solid C4H14B2Cl6N2Si2 (SMILES C[Si](C)(Cl)[NH+]1[B-](Cl)(Cl)[NH+]([Si](C)(C)Cl)[B-]1(Cl)Cl) (crystalline molecular solid, Pbca phase, Z = 4 per primitive cell) was studied in rev-vdW-DF2, where its crystal density equals 1.576 g cm⁻³, its smallest lattice constant equals 8.783 angstrom, its lattice constant along the cell axis of intermediate length equals 13.290 angstrom, its largest unit cell dimension equals 13.747 angstrom and its lowest optical phonon frequency ω_opt(Γ) equals 13 cm-1.